Calculated properties

Compound  Case  Theory  Remark  Result
methylated a-SiO2 (SiOCH model) with 2.8 Si-CH3 and 1.4 OH per nm²  reaction O-H* + benzaldehyde → O-(benzaldehyde·H)*, 1.45 nm² periodic slab, gas held at 10 Pa  transition-state theory on r2SCAN+rVV10  this method missed its lab check on sticking probabilities; a lower, reacted state exists; one patch of a glass that a learned potential made; the slab may have a lower form  Arrhenius activation energy of the reaction from the adsorbed state at 250 °C 1.57 eV; log10 of the pre-exponential factor for the reaction from the adsorbed state in s⁻¹ at 250 °C 12.2; log10 k_fwd (k_fwd in s⁻¹, adsorbed reactant) at 250 °C -3.0; lg(k_rev/s⁻¹), T = 250 °C 0.7; log10 of the one-way (forward) rate per site in s⁻¹ at 250 °C, with no reverse reaction -9.2
a-Si3N4 with an areal density of 4.3 per nm² for NH2 and 4.3 per nm² for NH  reaction [C6H4N3]* + MoO2Cl2 → Cl* + [C6H4N3]MoO2Cl at a full inhibitor layer of benzotriazole (bound by benzotriazole + NH2* → C6H4N3* + NH3; 3.4 per nm²), less one molecule per cell,, 1.16 nm² periodic slab, gas held at 10 Pa  transition-state theory on r2SCAN+rVV10  not checked against measurements; from a constrained structure, not a true saddle; its edge-sharing tetrahedra may be unusually reactive; one patch of a glass that a learned potential made; the slab has a lower form; with estimated vibrations  Arrhenius activation energy of the reaction from the adsorbed state at 400 °C 1.24 eV; log10 of the pre-exponential factor for the reaction from the adsorbed state in s⁻¹ at 400 °C 13.2; log10 k_fwd (k_fwd in s⁻¹, adsorbed reactant) at 400 °C 4.0; lg(k_rev/s⁻¹), T = 400 °C 11.4; log10 γ (γ = reaction probability per collision) at 400 °C -5.4
chlorinated m-HfO2(-111) (2.3 terminal Cl/nm², 6.9 bridging Cl/nm²)  reaction Cl* + MoOCl4 → MoOCl5* (bound by one of its O in the place of that Cl), 1.31 nm² periodic slab, gas held at 10 Pa  transition-state theory on ωB97M-V//r2SCAN+rVV10  r2SCAN+rVV10 missed its lab check on sticking probabilities; includes the strain of a crowded layer  Arrhenius activation energy of the reaction from the adsorbed state at 250 °C 1.05 eV; log10 k_fwd (k_fwd in s⁻¹, adsorbed reactant) at 250 °C 1.3; lg(k_rev/s⁻¹), T = 250 °C 11.4; log10 of the one-way (forward) rate per site in s⁻¹ at 250 °C, with no reverse reaction -5.5
W(110), with half a layer of O in threefold hollows (2×1)  reaction SiMe3(NMe2) → C5H14NSi* + H* (by C-H scission, on the surface's metal atoms; SiMe3(NMe2) = (dimethylamino)trimethylsilane), 1.13 nm² cell, gas at 10 Pa  transition-state theory on r2SCAN+rVV10  this method missed its lab check on sticking probabilities; a lower path may exist  Arrhenius activation energy of the reaction from the adsorbed state at 250 °C 0.28 eV; log10 of the pre-exponential factor for the reaction from the adsorbed state in s⁻¹ at 250 °C 13.6; log10 k_fwd (k_fwd in s⁻¹, adsorbed reactant) at 250 °C 10.9; lg(k_rev/s⁻¹), T = 250 °C 11.6; log10 γ (γ = reaction probability per collision) at 250 °C -0.2